We ran GGA-PBE on ordered Mg0.5Zn0.5O (Pmn21, orthorhombic) (ε = +3% along [010], all other strain components zero) and found that its energy relative to the unstrained cell is 4.582 meV/atom and its uniaxial stress, positive in tension is 4.093 GPa. We ran PET-MAD-S 1.6 (machine-learned potential) on rhombohedral Sb (R-3m) (-1% biaxial strain in the (0001) plane) and found that its energy relative to the unstrained cell is 1.287 meV/atom and its mean in-plane stress, positive in tension is -0.626 GPa. We ran GGA-PBEsol on LaLuO3 (P21/m) (-1.2% biaxial strain in the (100) plane) and found that its energy relative to the unstrained cell is 3.449 meV/atom and its mean in-plane stress, positive in tension is -3.133 GPa. We ran r²SCAN on B1 BaTe (under uniaxial strain of +2.4% in the [001] direction) and found that its energy relative to the unstrained cell is 5.059 meV/atom and its uniaxial stress, positive in tension is 1.453 GPa. When WMoN2 (P63/mmc) (+1.6% biaxial strain in the (0001) plane) is calculated with PET-MAD-S 1.6 (machine-learned potential), the energy relative to the unstrained cell is 8.885 meV/atom and the mean in-plane stress, positive in tension is 8.594 GPa. When In2GaAlO6 (P-6m2, hexagonal) (+3.6% biaxial strain in (0001), no Poisson relaxation) is calculated with PBE+D3(BJ), the energy relative to the unstrained cell is 34.33 meV/atom and the mean in-plane stress, positive in tension is 11.93 GPa. When a sheet of GeSe (+0.75% biaxial strain in its plane) is calculated with PET-OMat-S (machine-learned potential), the energy relative to the unstrained cell is 0.714 meV/atom and the mean in-plane stress, positive in tension is 0.349 N/m. We ran GGA-PBE on ordered AlAs0.5Sb0.5 (R3m, rhombohedral) (-2% equibiaxial strain in (11-20)) and found that its energy relative to the unstrained cell is 8.413 meV/atom and its mean in-plane stress, positive in tension is -2.483 GPa. When WS2 (P63/mmc) (+3% biaxial strain in the (0001) plane) is calculated with GFN1-xTB (tight binding), the energy relative to the unstrained cell is 21.57 meV/atom and the mean in-plane stress, positive in tension is 6.445 GPa. We ran r2SCAN+rVV10 on Mg2SSe (P-4m2) (-2% biaxial strain in the (001) plane) and found that its energy relative to the unstrained cell is 3.210 meV/atom and its mean in-plane stress, positive in tension is -1.098 GPa. We ran GGA-PBEsol on InGaNAs (P3m1, trigonal) (+1.6% equibiaxial strain in (0001)) (remark: doubtful) and found that its energy relative to the unstrained cell is 2.582 meV/atom. We ran MACE-MPA-0+D3(BJ) (machine-learned potential) on WMoSe2Te2 (P-6m2, hexagonal) (+2.4% equibiaxial strain in (0001)) and found that its energy relative to the unstrained cell is 13.91 meV/atom and its mean in-plane stress, positive in tension is 4.108 GPa. We ran GGA-PBEsol on Ti4AlN3 (P63/mmc, hexagonal) (-1.6% equibiaxial strain in (0001)) and found that its energy relative to the unstrained cell is 8.373 meV/atom and its mean in-plane stress, positive in tension is -7.984 GPa. We ran MACE-MPA-0 (machine-learned potential) on ordered Sc0.5In0.5N (R-3m, rhombohedral) (+2% equibiaxial strain in (0001)) and found that its energy relative to the unstrained cell is 11.71 meV/atom and its mean in-plane stress, positive in tension is 7.329 GPa. When InGa2AlSb4 (R3m) (-3% uniaxial strain along [0001]) is calculated with GGA-PBEsol, the energy relative to the unstrained cell is 7.335 meV/atom and the uniaxial stress, positive in tension is -2.475 GPa. When Co4HfZrSi4 (Cmmm, orthorhombic) (under +4.5% shear between [001] and [100]) is calculated with PET-OMat-S (machine-learned potential), the energy relative to the unstrained cell is 6.779 meV/atom and the shear stress is 3.558 GPa.